Within PET-OMat-S (machine-learned potential), barium lead telluride (Ba$_2$PbTe$_3$) (space group P$\bar{3}$m1, No. 164) is found to have a modulus of rigidity (Hill average) of 17.13 GPa, an E$_{Hill}$ of 43.37 GPa, an elastic modulus C$_{11}$ of 52.07 GPa, an elastic modulus C$_{12}$ of 16.43 GPa, an elastic modulus C$_{13}$ of 23.81 GPa and an elastic modulus C$_{33}$ of 46.04 GPa. Cd$_5$MgSe$_4$Te$_2$ (space group P3m1, No. 156) was studied in GGA-PBEsol, where its modulus of rigidity (Hill average) equals 14.25 GPa, its E$_{Hill}$ equals 38.81 GPa, its elastic modulus C$_{11}$ equals 67.10 GPa, its elastic modulus C$_{12}$ equals 39.51 GPa and its elastic modulus C$_{13}$ equals 33.69 GPa.